DFT results

1. CrB-type ScSi [Cmcm]: r2SCAN+D3(BJ)-ATM cell volume per atom 17.9 Å³/atom
2. P3 S1 Sc8 Te3 [R-3m, rhombohedral]: MS2 N(E) within ~0.4 eV of EF 0.480 states/eV per atom
3. Li1 Pb1 Yb1 [P-6m2, hexagonal]: MACE-MPA-0 (machine-learned potential) enthalpy of formation -0.48 eV per atom
4. Al1 Ir2 Ti1 Y1 [I-4m2, tetragonal], neutral vacancy on the Ir sublattice, 25-atom cell: hybrid DFT (HSE06) N(E) within ~0.4 eV of EF 0.570 states/eV per atom
5. Sc2ZrIr9 [P4/mmm], neutral Ir-on-Sc antisite, 24-atom cell, from the pure elements: hybrid DFT (HSE06) (remark: doubtful: it includes the strain energy of another functional's geometry) energy of formation 2.39 eV
6. Ca1 F8 Hf1 Li2 [I-4, tetragonal], Pb atom occupying a Li lattice site (site 2 of 2), 1 in 4: DFT (PBEsol) substitutional energy 5.61 eV
7. Co3Ag2 [P3m1], Pd substituting for Ag (site 3 of 4), 8.33% Pd: DFT (PBEsol) cell parameter a 2.640 angstrom, cell parameter along the c axis 21.49 angstrom, average nearest-neighbor distance at the 12-coordinate dopant site 2.716 angstrom, relative change in mean atomic volume -0.598 %
8. Ge3 Ni2 O8 [C2/m, monoclinic]: DFT (r2SCAN) cell volume per atom 10.2 Å³/atom
9. HfZr2PtAu2Al3 [Amm2], Ag substituting for Au, 25% Ag: r2SCAN+SOC N(E) within ~0.4 eV of EF 0.387 states/eV per atom
10. Mg1 Ni2 Zr1 (010) [Amm2, orthorhombic], 5.0 Å film: DFT (PBEsol) work function 3.98 eV
11. C1 Ca1 Ge2 Mo2 [P4/mmm, tetragonal], neutral vacancy on the Mo sublattice, 24-atom cell: hybrid DFT (HSE06) N(E) within ~0.4 eV of EF 0.397 states/eV per atom
12. Ag2 Au2 Sr1 (100) [I4/mmm, tetragonal], 8.3 Å film: vdW-DF3-opt2 (remark: doubtful: it includes the strain energy of another functional's geometry) surface energy σ 0.99 J m-2
13. TiNbAlN [P-6m2], (11-20) surface, 7.5 Å film: DFT (PBEsol) work function 3.47 eV
14. Ag2 Ba2 Ca3 (110) [C2/m, monoclinic], 8.4 Å film: DFT (r2SCAN) mean nearest-neighbour distance 3.160 angstrom, slab thickness between the outermost nuclei 6.673 angstrom, separation of the closest pair of atoms 3.073 angstrom
15. N5 Nb1 Zr4 [R-3m, rhombohedral], neutral vacancy on the Zr sublattice (site 2 of 2), 30-atom cell: DFT (PBEsol) N(E) within ~0.4 eV of EF 0.315 states/eV per atom
16. Cd5ZnSe3Te3 [P3m1], neutral Se vacancy (site 2 of 3), 36-atom cell, from the pure elements: DFT (r2SCAN) energy of formation 3.53 eV